DFT results

r²SCAN run on TiSi2 (titanium disilicide) (Fddd, #70), unsupported (010) film with a thickness of 3.09 nm, made, a < b < c setting, 45 atomic planes, top and bottom Si-terminated and cleaved 0.72 Å above the next Ti plane, at 300 K, [100] transport direction, site-projected in atomic spheres finished: G_layer/G_total (ballistic, layer 1 from the top, Si) = 0.9 %, G_layer/G_total (ballistic, layer 2 from the top, Ti) = 6.5 %, G_layer/G_total (ballistic, layer 3 from the top, Si) = 0.8 %, G_layer/G_total (ballistic, layer 4 from the top, Si) = 0.6 %, G_layer/G_total (ballistic, layer 5 from the top, Ti) = 5.0 %, G_layer/G_total (ballistic, layer 6 from the top, Si) = 0.5 %
r²SCAN run on AlSc (Pm-3m, #221), unsupported nanowire of diameter 1.36 nm with its axis along [110], made, 36 atoms/cell, cell formula Al18Sc18, 300 K, I ∥ wire axis, site-projected within atomic spheres (remark: magnetic here, unlike the bulk, perhaps spuriously; functionals differ widely on its moments) finished: proportion of the total ballistic conductance G_bal on atoms with reduced coordination = 72.0 %
r²SCAN run on ZrSi2 (zirconium disilicide) (Cmcm, #63), unsupported (010) film with a thickness of 0.99 nm, made, 6-atomic-layer slab, Si-terminated on both sides, unrelaxed spacing of 2.14 Å to the subsurface Zr layer, T = 300 K, transport along [001], projected onto atomic spheres finished: G_layer/G_total (ballistic, layer 1 from the top, Si) = 23.2 %, G_layer/G_total (ballistic, layer 2 from the top, Zr) = 23.1 %, G_layer/G_total (ballistic, layer 3 from the top, Si) = 3.6 %